DFT results

Ti12CO3N2 (#35) (10 GPa) was studied in HSE03, where its calculated E_g equals 0.0 eV. Within RS-DDH, CsBe4P3 (P4/mmm) is found to have a calculated E_g of 1.5 eV. Within HSE06, In2B2As3Bi (#42) is found to have a calculated E_g of 0.0 eV. ordered Ba0.8Ca0.2Te (#166) was studied in HSE06, where its calculated E_g equals 2.2 eV. WAl5 (#155) (+2% isotropic strain within the (10-10) plane) was studied in r2SCAN, where its calculated E_g equals 0.0 eV. Within HSE06, corundum-type divanadium trioxide (#167) (remark: doubtful) is found to have a calculated E_g of 0.7 eV. Experimentally, V2O3 (monoclinic, C2/c) has an optical gap of 0.66 eV (low-temperature insulating phase). Within HSE06, Ti10ON (P-1) (+2% uniaxial strain along [001]) is found to have a calculated E_g of 0.0 eV. Within WC, Mn2Co3Si (#164) is found to have a calculated E_g of 0.0 eV. ordered Hf0.25Zr0.25Ti1.5Mn (#139) (10 GPa) was studied in HSE06, where its calculated E_g equals 0.0 eV. PbVS3 (#36) (FM ordering) was studied in LDA, where its calculated E_g equals 0.0 eV. Within HSE06, TiPt2Se5Te (#8) (lattice parameters set to ZrPt2Se5Te values) is found to have a calculated E_g of 0.7 eV. Within HSE06, Mg2Ta2O7 (#12) is found to have a calculated E_g of 5.6 eV. Within rMS-RPBEl, HfZrCo2Zn2 (Amm2) is found to have a calculated E_g of 0.0 eV. Within GW (G0W0 from r2SCAN), C10H12N2 (#14) is found to have a calculated E_g of 6.5 eV. Sr3NiN2O (P4/mmm) was studied in HSE06 (remark: not the ground state), where its calculated E_g equals 2.0 eV. VS2 (P63/mmc) (on the lattice of NbS2) was studied in PBEsol+DMFT, where its calculated E_g equals 0.0 eV. In2GaTeSe2 (#8) (uniaxial strain ε = -3% along [100]) was studied in N12, where its calculated E_g equals 0.6 eV. Cu2ZnSiS3Te (#1) was studied in PBEsol, where its calculated E_g equals 0.5 eV. Within HSE06, Sn2TiTe2Se4 (#12) (-3% (001) biaxial strain, out-of-plane dimension fixed) is found to have a calculated E_g of 0.0 eV. Within OFR2, ZrMg2Ga (#139) is found to have a calculated E_g of 0.0 eV. Pb3Sn2BeTe6 (C2/m) was studied in HSE06, where its calculated E_g equals 0.5 eV. Within MS1, FePdSe4 (#12) (uud spin arrangement) is found to have a calculated E_g of 0.0 eV. Within HSE06, Hf5Au (#12) is found to have a calculated E_g of 0.0 eV. ordered In0.3Ga0.1Al0.6As0.6Sb0.4 (#5) (uniaxial strain ε = +2% along [100]) was studied in sX-LDA, where its calculated E_g equals 0.9 eV.